Compound  Symmetry  Case  Theory  Calculated smallest direct gap [eV]  Hole mass (harmonic mean over directions) [m_e]
AgGaSTe  Ima2  at 4.5 GPa  DFT-HSE06  1.400  0.621